Zr-Cu-Sn compound Zr6CuSn (space group No. 200) / DFT (PBEsol) / incompressibility 111 GPa